{"formula": "V₃Ga₂MgO₈ (001) surface", "sg": "C2/m, no. 12", "case": "outermost layer Ga, subsurface 4 O, from the bulk band edges", "xc": "hybrid DFT (HSE06)", "ionisation energy [eV]": 4.94}
{"formula": "PdP₂O₆ (210) surface", "sg": "Pmna, no. 53", "case": "outermost layer half a plane of O, subsurface PO, from the bulk band edges", "xc": "hybrid DFT (HSE06)", "ionisation energy [eV]": 9.18}